Simulation summary

[a mean-field microkinetic model on rev-vdW-DF2 (worse than guessing on published processes)] thermal atomic layer deposition of MoSi2 on the Si-terminated (10-11) surface of hexagonal MoSi2 using sequential MoBr4, SiH4 and H2 pulses, doses: 10 Pa for 2 s then 100 Pa for 10 s then 100 Pa for 10 s, with 5 s purges (remark: this model missed its lab check; growth from the precursor alone may be false; some by-products' volatility is assumed; saturation is unsure, as dense layers rebuild the surface; self-limited growth, off the film's composition; the amount may depend on the film's assumed reach; the cycles swing, perhaps falsely, and their mean is taken): net growth per cycle of molybdenum at a deposition temperature of 100 °C = 2.0 atoms/nm², net growth per cycle of silicon at a deposition temperature of 100 °C = 0.82 atoms/nm²
[a mean-field microkinetic model on r²SCAN+rVV10//rev-vdW-DF2 (worse than guessing on published processes)] thermal atomic layer deposition of molybdenum on molybdenum (111) by alternating exposures to first Mo((CH3)3CN)2(N(CH3)2)2 and then NH3, doses: 10 Pa for 2 s then 100 Pa for 10 s, with 5 s purges (remark: this model missed its lab check; the model has no sink for the precursor's carbon, so any that stays limits growth; saturation is unsure, as dense layers rebuild the surface; no growth of Mo, with solid MoC favoured; that may be false, as this functional puts deposition too far uphill): net growth per cycle of molybdenum at a deposition temperature of 300 °C = 0.00 atoms/nm²